Within RPBE-D3//r2SCAN+rVV10, BCl3 adsorbed on bare α-quartz SiO2(0001), closed by siloxane bridges (coverage 0.70 per nm², intact) (remark: not checked against measurements) is found to have an adsorption energy (negative if bound) of -0.33 eV.
Within RPBE//rev-vdW-DF2, adsorbed CH₃F on Ir(111) (remark: the same calculation in rev-vdW-DF2 missed its lab check) is found to have an adsorption energy (negative if bound) of 0.15 eV and a formation energy (against CH4(g), HF(g) and H2(g)) of 1.36 eV.
Within RPBE//rev-vdW-DF2, AlH3 adsorbed on Al/Rh-terminated RhAl(110) (remark: the same calculation in rev-vdW-DF2 missed its lab check) is found to have an adsorption energy (negative if bound) of -2.74 eV and a formation energy (against Al(s) and H2(g)) of -1.45 eV.
phenol adsorbed on bare anatase TiO2(101) (0.86 intact molecules per nm²) was studied in r2SCAN+rVV10, where its adsorption energy (negative if bound) equals -1.18 eV.